{"compound": "CaB₄S₇", "space_group": "Pmn2₁", "system": "Bᵢ center, in the growth regime where the defect forms most readily", "method": "r²SCAN with HSE06 band edges", "remark": "further charges may be stable", "defect formation energy E^f for a mid-gap Fermi level [eV]": 3.17}
{"compound": "orthorhombic-II hafnium oxide", "system": "Zr(Hf) center, in the growth regime where the defect forms most readily", "method": "r²SCAN with HSE06 band edges", "remark": "further charges may be stable", "defect formation energy E^f for a mid-gap Fermi level [eV]": 0.39}
{"compound": "AlV₃O₉", "space_group": "C2/c", "system": "vanadium-on-aluminum antisite, in the growth regime where the defect forms most readily", "method": "r²SCAN with HSE06 band edges", "remark": "further charges may be stable", "defect formation energy E^f for a mid-gap Fermi level [eV]": -0.52}
{"compound": "ordered Mg₀.₂₅Cd₀.₇₅O", "space_group": "Pmmm", "system": "Li(Cd) center, Wyckoff position 2t at (0.5, 0.5, 0.24), under the most favourable growth conditions", "method": "r²SCAN with HSE06 band edges", "defect formation energy E^f for a mid-gap Fermi level [eV]": 0.82}
{"compound": "Li2MgBr4", "space_group": "Cmmm", "system": "interstitial Mg, in the growth that favours it most", "method": "r²SCAN with HSE06 band edges", "defect formation energy E^f for a mid-gap Fermi level [eV]": -0.88}
{"compound": "CuNbO₃", "space_group": "C2/m", "system": "Oᵢ center, in the growth regime where the defect forms most readily", "method": "r²SCAN with HSE06 band edges", "defect formation energy E^f for a mid-gap Fermi level [eV]": 1.05}
{"compound": "Sr₂Bi₂O₇", "space_group": "Imma", "system": "Cl(O) center, 8h position, fractional coordinates 0, 0.09, 0.27, at the chemical potentials of the compound's decomposition products", "method": "r²SCAN with HSE06 band edges", "remark": "further charges may be stable", "defect formation energy E^f for a mid-gap Fermi level [eV]": 1.02}
{"compound": "Ba2GaNbO6", "space_group": "Fm-3m", "system": "La on Ba's site, in the growth that favours it most", "method": "r²SCAN with HSE06 band edges", "remark": "further charges may be stable", "defect formation energy E^f for a mid-gap Fermi level [eV]": -0.71}
{"compound": "Hg₂(AsO₄)F", "space_group": "C2/c", "system": "Gd(Hg) center, Wyckoff position 8f (0.05, 0.25, 0.49), chemical potentials set by the host's decomposition products", "method": "r²SCAN with HSE06 band edges", "remark": "further charges may be stable", "defect formation energy E^f for a mid-gap Fermi level [eV]": 0.50}
{"compound": "Y₃ONS₂", "space_group": "C2/m", "system": "S(O) center, in the growth regime where the defect forms most readily", "method": "r²SCAN with HSE06 band edges", "defect formation energy E^f for a mid-gap Fermi level [eV]": 1.54}
{"compound": "barium aluminum niobate", "space_group": "Fm3̄m", "system": "Ti(Nb) center, in the growth regime where the defect forms most readily", "method": "r²SCAN with HSE06 band edges", "defect formation energy E^f for a mid-gap Fermi level [eV]": 0.23}
{"compound": "ZrF4", "space_group": "P21/c", "system": "Nb on Zr's site, in the growth that favours it most", "method": "r²SCAN with HSE06 band edges", "defect formation energy E^f for a mid-gap Fermi level [eV]": -1.36}